Simulation summary

According to PBEsol, MgTaCu2 (P4/mmm) (remark: without LO-TO splitting) has a highest optical phonon frequency at Γ of 263 cm-1.
According to HSE06, NbZn (P21/m) (fixed MoZn cell) has a calculated band gap of 0.00 eV.
At the r2SCAN+rVV10 level, NaTlO2 (R3m) (remark: doubtful: it includes the strain energy of another functional's geometry) shows a heat of formation of -1.24 eV/atom.
According to PBEsol, Na2Mg2SbAs (P4mm) (1 + 1 superlattice) (remark: doubtful: two programs disagree under PBEsol) has a mean κ_lat (T = 300 K) of 1.488 W/m-K, a lattice thermal conductivity perpendicular to the c axis at 300 K of 1.724 W/m-K, a κL along the c axis at 300 K of 1.018 W/m-K and a directionally averaged lattice thermal conductivity at 300 K without isotope scattering of 1.513 W/m-K.